monoclinic Pd<sub>3</sub>AgNb<sub>8</sub> (C2/m, #12) by DFT (PBEsol) → longitudinal wave velocity of the polycrystalline aggregate 5.449 km/s, transverse elastic wave velocity in the polycrystal 2.721 km/s, θ<sub>D</sub> from elastic constants 356.7 K
tetragonal SnNiBaGe<sub>2</sub> (I4mm, #107) by BEEF-vdW → calculated band gap E<sub>g</sub> 0.0 eV
AlGa3SnSb2Te (Cm) by hybrid DFT (HSE06) → formation energy referenced to the I-42m phases of Ga<sub>4</sub>SnSb<sub>2</sub>Te and Al<sub>4</sub>SnSb<sub>2</sub>Te 0.657 meV/atom
cubic boron nitride (BN) (F-43m, #216), +2% uniaxial strain along [001] by DFT (PBEsol) → elastic strain energy 5.155 meV/atom, uniaxial normal stress (compression negative) 14.51 GPa
rhombohedral Sn<sub>2</sub>Ge<sub>3</sub>SeTe<sub>4</sub> (R3m, #160), -0.8% biaxial strain in the (11-20) plane by hybrid DFT (HSE06) → calculated direct gap E<sub>g</sub>,dir 0.684 eV
Bi4Se3O4 (Amm2), -1.2% biaxial strain in the (010) plane by DFT (PBEsol) → elastic strain energy 2.122 meV/atom, average in-plane stress (σ<sub>xx</sub> + σ<sub>yy</sub>)/2 (tensile > 0) -1.482 GPa
cubic Cu<sub>3</sub>Hf (Pm-3m, #221), on the lattice of VCu3 by DFT (r2SCAN) → lowest zone-center optical phonon frequency (negative if imaginary) 104.3 cm-1
Nb2V2C3 (R3m) by DFT (PBEsol) → formation energy -0.5 eV/atom